{"formula": "Sc5MgPt4 intermetallic", "sg": "#123", "xc": "r2SCAN", "Vzz(Mg) [×10²¹ V/m²]": 1.42, "asymmetry parameter of the electric field gradient at Mg": 0.00, "Mg quadrupolar coupling constant CQ (absolute value) [MHz]": 6.85, "highest Mg NQR frequency [MHz]": 2.06}
{"formula": "CsCe2S6 (cesium cerium sulfide)", "sg": "#38", "xc": "r2SCAN+rVV10", "Vzz(Cs) [×10²¹ V/m²]": -7.39, "asymmetry parameter of the electric field gradient at Cs": 0.11, "Cs quadrupolar coupling constant CQ (absolute value) [MHz]": 0.613, "highest Cs NQR frequency [MHz]": 0.131}
{"formula": "LaY2Rh intermetallic", "sg": "#63", "xc": "r2SCAN", "Vzz(Rh) [×10²¹ V/m²]": 11.1, "asymmetry parameter of the electric field gradient at Rh": 0.93}
{"formula": "LaMnF7 (lanthanum manganese fluoride)", "sg": "#14", "xc": "r2SCAN+U", "Vzz(La) [×10²¹ V/m²]": -10.7, "asymmetry parameter of the electric field gradient at La": 0.75, "La quadrupolar coupling constant CQ (absolute value) [MHz]": 53.4, "highest La NQR frequency [MHz]": 10.8, "Vzz(Mn) [×10²¹ V/m²]": -0.32, "asymmetry parameter of the electric field gradient at Mn": 0.45}
{"formula": "YMg5Ag intermetallic", "sg": "#63", "xc": "r2SCAN", "Vzz(Y) [×10²¹ V/m²]": 4.42, "asymmetry parameter of the electric field gradient at Y": 0.14, "Vzz(Ag) [×10²¹ V/m²]": -4.68, "asymmetry parameter of the electric field gradient at Ag": 0.36}
{"formula": "Na5TlS4", "sg": "P21/m", "xc": "r2SCAN", "Vzz(Tl) [×10²¹ V/m²]": -3.52, "asymmetry parameter of the electric field gradient at Tl": 0.74}
{"formula": "ScPd2In3 intermetallic", "sg": "#26", "xc": "r2SCAN", "Vzz(Sc) [×10²¹ V/m²]": 3.98, "asymmetry parameter of the electric field gradient at Sc": 0.18, "Sc quadrupolar coupling constant CQ (absolute value) [MHz]": 21.2, "highest Sc NQR frequency [MHz]": 4.52}
{"formula": "RbTlCu2Br4 (rubidium thallium copper bromide)", "sg": "#23", "xc": "r2SCAN+rVV10", "Vzz(Rb) [×10²¹ V/m²]": 2.35, "asymmetry parameter of the electric field gradient at Rb": 0.67, "Rb quadrupolar coupling constant CQ (absolute value) [MHz]": 7.60, "highest Rb NQR frequency [MHz]": 4.07, "Vzz(Tl) [×10²¹ V/m²]": -4.66, "asymmetry parameter of the electric field gradient at Tl": 0.16}
{"formula": "Ag2Te2O5", "sg": "#46", "xc": "r2SCAN+rVV10", "Vzz(Ag) [×10²¹ V/m²]": -13.6, "asymmetry parameter of the electric field gradient at Ag": 0.26}
{"formula": "Sr6Ca5Mg intermetallic", "sg": "#71", "xc": "r2SCAN", "Vzz(Mg) [×10²¹ V/m²]": -0.66, "asymmetry parameter of the electric field gradient at Mg": 0.10, "Mg quadrupolar coupling constant CQ (absolute value) [MHz]": 3.16, "highest Mg NQR frequency [MHz]": 0.945}
{"formula": "AuGeAs2", "sg": "#122", "xc": "r2SCAN", "Vzz(Ge) [×10²¹ V/m²]": -0.21, "asymmetry parameter of the electric field gradient at Ge": 0.00, "Ge quadrupolar coupling constant CQ (absolute value) [MHz]": 0.979, "highest Ge NQR frequency [MHz]": 0.163, "Vzz(As) [×10²¹ V/m²]": 7.56, "asymmetry parameter of the electric field gradient at As": 0.95}
{"formula": "Hf3Mn2Ga intermetallic", "sg": "#123", "xc": "r2SCAN", "Vzz(Mn) [×10²¹ V/m²]": 2.70, "asymmetry parameter of the electric field gradient at Mn": 0.00, "Mn quadrupolar coupling constant CQ (absolute value) [MHz]": 21.5, "highest Mn NQR frequency [MHz]": 6.46, "Vzz(Ga) [×10²¹ V/m²]": -2.35, "asymmetry parameter of the electric field gradient at Ga": 0.00}